compound; symmetry; functional; result
LaYAs₂; P4/mmm, no. 123; r²SCAN+rVV10; "first-neighbor distance r(La–As) 3.00 Å; first-neighbor distance r(Y–As) 3.00 Å"
FeVMoO₇; P1̄, no. 2; r²SCAN+U; "first-neighbor distance r(V–O) 1.66 Å; first-neighbor distance r(Mo–O) 1.70 Å; first-neighbor distance r(Fe–O) 1.97 Å"
KPd(SO₄)₂; C2/m, no. 12; r²SCAN; "first-neighbor distance r(S–O) 1.45 Å; first-neighbor distance r(Pd–O) 2.04 Å; first-neighbor distance r(K–O) 2.80 Å"
La₃Sc₂S₇; Cm, no. 8; r²SCAN; "first-neighbor distance r(Sc–S) 2.53 Å; first-neighbor distance r(La–S) 2.82 Å"
Li7MoO6; P1; r²SCAN+U; "first-neighbor distance r(Li–O) 1.84 Å; first-neighbor distance r(Mo–O) 1.91 Å"
TlY(SeO₄)₂; P3̄m1, no. 164; r²SCAN; "first-neighbor distance r(Se–O) 1.61 Å; first-neighbor distance r(Y–O) 2.22 Å; first-neighbor distance r(Tl–O) 3.10 Å"
C10H13N3O3; P-1; r²SCAN+rVV10; "first-neighbor distance r(H–N) 1.02 Å; first-neighbor distance r(C–H) 1.08 Å; first-neighbor distance r(C–O) 1.24 Å; first-neighbor distance r(O–N) 1.25 Å; first-neighbor distance r(C–N) 1.34 Å"
CaSeO₃; Pnma, no. 62; r²SCAN; "first-neighbor distance r(Se–O) 1.71 Å; first-neighbor distance r(Ca–O) 2.35 Å"
Pb₂SbI; R3̄m, no. 166; r²SCAN+rVV10; "first-neighbor distance r(Pb–Sb) 3.12 Å; first-neighbor distance r(Pb–I) 3.47 Å"
CsNaTiSe₃; Cmcm, no. 63; r²SCAN+rVV10; "first-neighbor distance r(Ti–Se) 2.31 Å; first-neighbor distance r(Na–Se) 2.79 Å; first-neighbor distance r(Cs–Se) 3.57 Å"
Sr2ZnAl2; Immm; r²SCAN; "first-neighbor distance r(Zn–Al) 2.67 Å; first-neighbor distance r(Sr–Al) 3.38 Å"
ZrRuAl₃; Pm3̄m, no. 221; r²SCAN; "first-neighbor distance r(Ru–Al) 2.60 Å; distance between nearest aluminum atoms 2.66 Å; first-neighbor distance r(Zr–Al) 2.87 Å"
ZrTi2Au; P42/mmc; r²SCAN; "distance between nearest titanium atoms 2.55 Å; distance between nearest zirconium atoms 2.64 Å; first-neighbor distance r(Ti–Au) 2.91 Å"
Na₃BiHg₂O₆; C2/m, no. 12; r²SCAN; "first-neighbor distance r(Bi–O) 2.13 Å; first-neighbor distance r(Hg–O) 2.35 Å; first-neighbor distance r(Na–O) 2.36 Å"
Y₂MnGe₂; C2/m, no. 12; r²SCAN; "first-neighbor distance r(Mn–Ge) 2.50 Å; distance between nearest germanium atoms 2.59 Å; first-neighbor distance r(Y–Ge) 2.95 Å"
GaF₃; Pnma, no. 62; r²SCAN; first-neighbor distance r(Ga–F) 1.89 Å
NbOCl₂; C2/m, no. 12; r²SCAN+rVV10; "first-neighbor distance r(Nb–O) 1.92 Å; first-neighbor distance r(Nb–Cl) 2.43 Å"
TiPdPt₁₄; P4/mmm, no. 123; r²SCAN; "first-neighbor distance r(Ti–Pt) 2.73 Å; distance between nearest platinum atoms 2.75 Å; first-neighbor distance r(Pd–Pt) 2.77 Å"
TiNb₄Mo₅; P4/mmm, no. 123; r²SCAN; "first-neighbor distance r(Ti–Mo) 2.76 Å; first-neighbor distance r(Nb–Mo) 2.77 Å"
Y6AgAl5; Cmmm; r²SCAN; "first-neighbor distance r(Y–Al) 3.11 Å; first-neighbor distance r(Y–Ag) 3.13 Å"
K₃Na₂AuP₂; P6₃/mmc, no. 194; r²SCAN+rVV10; "first-neighbor distance r(Au–P) 2.37 Å; first-neighbor distance r(K–Au) 3.04 Å; first-neighbor distance r(Na–P) 3.07 Å; first-neighbor distance r(K–P) 3.26 Å"
Ca₃Y₅; P4/mmm, no. 123; r²SCAN; "distance between nearest yttrium atoms 3.53 Å; distance between nearest calcium atoms 3.73 Å"
Sr₂Cu₂Si; C2/c, no. 15; r²SCAN; "first-neighbor distance r(Cu–Si) 2.47 Å; first-neighbor distance r(Sr–Cu) 3.14 Å"
Ca₅Al₂; Ibam, no. 72; r²SCAN; first-neighbor distance r(Ca–Al) 3.18 Å